DFT results

formula	space group	theory	result
SnGaAlO5	P2/m	DFT (PBE)	ρ 5.241 g/cm3; mean distance to the closest neighbouring atom 1.913 Å; a-axis lattice constant 10.67 Å; length of lattice vector b 3.106 Å; unit-cell parameter c 11.41 Å; angle between the a and c axes of the conventional cell 98.05 °
Cd2MgS2Se	P3m1	DFT (PBEsol)	ρ 4.306 g/cm3; mean distance to the closest neighbouring atom 2.521 Å; a-axis lattice constant 4.145 Å; unit-cell parameter c 10.16 Å; average distance from the Cd site to its 4 nearest neighbors 2.557 Å